Simulation summary

* HfSn2Se6 (space group C2/m), neutral Cu interstitial, 27-atom cell: PBE theoretical E_LUMO − E_HOMO 0.000 eV
* trigonal ordered CdCl1.5Br0.5 (space group P3m1, No. 156), O_Br, 1 in 4: r2SCANh+D4 theoretical E_LUMO − E_HOMO 2.273 eV, net spin magnetic moment per cell 1 μ_B, highest spin moment of any atom 0.873 μ_B
* monoclinic CaCN2 (calcium carbodiimide) (space group C2/m, No. 12), neutral V_C, under -0.5% of biaxial strain in the (0001) plane, 32-atom cell: HSE06@PBE theoretical E_LUMO − E_HOMO 2.421 eV, highest spin moment of any atom 0.278 μ_B
* 2H-WSe2 (space group P63/mmc), neutral W vacancy, 24-atom cell: LDA theoretical E_LUMO − E_HOMO 0.000 eV